Simulation summary

Within r2SCAN+SOC, ZnSiAsP (space group I212121) is found to have an E_mix (ref. ZnSiP2 and ZnSiAs2, both I-42d) of 7.996 meV/atom.